DFT results

tetragonal TiRh(112) by r2SCAN meta-GGA → γ_surf 2.00 J/m²
Pd20Sb7 (R-3) by r2SCAN+rVV10 → bulk modulus 163 GPa
orthorhombic zinc gallate (Imma, #74) by HSE06 hybrid DFT → calculated VBM–CBM gap 3.38 eV
monoclinic indium telluride In6Te7(101) (P2_1/m, #11) by r2SCAN+rVV10 → WF 4.99 eV